a-In-Ga-O (cation ratio In:Ga = 2:1), O atom (bonded to 1 In and 3 Ga; to 1 In and 2 Ga without the defect; 2.85 Å from the defect) at interstitial H (charge -1; as H on metal; nearest metals Ga at 1.5 Å, In at 2.5 Å, Ga at 2.6 Å, Ga at 3.1 Å and In at 3.4 Å) by DFT (r2SCAN) (remark: not checked against measurements; a learned potential made the glass; usually not the lowest form at this charge; includes a lasting rearrangement of the glass; without the cell's charged background, about 0.2 eV higher per unit of positive charge; with the core hole its sign may differ) => initial-state O 1s binding-energy shift (relative to its element's mean in the defect-free film) 0.52 eV, initial-state O 1s binding-energy shift (relative to the same atom without the defect) 0.09 eV
amorphous In-Ga-Zn oxide (In:Ga:Zn = 1:3:2), O atom (neighbours Ga at 1.84 Å (which has 4 O), Ga at 1.86 Å (4 O), In at 2.24 Å (5 O); 2.74 Å from the defect) at an O vacancy holding one H (charge +1; as H on metal; the missing O was bonded to 2 In and 1 Ga; nearest metals In at 1.9 Å, In at 2.1 Å, Ga at 2.8 Å, Zn at 3.3 Å and Ga at 3.4 Å) by DFT (r2SCAN) (remark: not checked against measurements; a learned potential made the glass; without the cell's charged background, about 0.2 eV higher per unit of positive charge; with the core hole its sign may differ) => initial-state O 1s binding-energy shift (relative to its element's mean in the defect-free film) 0.43 eV, initial-state O 1s binding-energy shift (relative to the same atom without the defect) 0.43 eV